{"formula": "extra H atom at an interstitial site in an m-HfO2(010) stack between TiN(001) electrodes, O-enriched by 7.5 per nm²", "case": "9.4×10¹³ defects/cm² in monoclinic HfO2, 6.6 Å from the electrode's outermost atomic layer at interface 1", "xc": "LAK", "remark": "one site in one model; only one void was searched; not checked against measurements", "E^f at EF of the metal electrode, vs. H2 molecules [eV]": 0.95}